{"compound": "[Ni(C4H4NO2)(H2O)5]⁺ cation in water", "system": "octahedral, triplet, ligand bound by 1 amide N; ligand, in any protonation state: succinimidate", "method": "B3LYP-D4/C-PCM with no outer waters", "bond length from Ni to the ligand's amide N [Å]": 2.087, "r_min(Ni–O_water) [Å]": 2.087, "max. nickel–water bond length r(Ni–Ow) [Å]": 2.125}